DFT results

Formula, Functional, Remark, Result
Σ19 (331) twin boundary in B20 CoSi, r2SCAN, r2SCAN probably overstates its magnetism; the boundary was relaxed in a higher electronic state, d_min(Co-Co) 2.46 Å; shortest Co···Si contact 2.13 Å; d_min(Si-Si) 2.33 Å
CdI2-type cobalt dioxide, rev-vdW-DF2, has imaginary modes; open d shells are described poorly without a U, nearest-neighbour Co-Co distance 2.805 Å; nearest Co–O separation 1.867 Å; nearest-neighbour O-O distance 2.463 Å
Σ59 (7-13)[11-2] symmetric tilt grain boundary in fluorite CoSi2, r2SCAN, a lower structure may exist, closest Co-Co approach 2.70 Å; nearest-neighbour Co–Si spacing (minimum) 2.18 Å; closest Si-Si approach 2.36 Å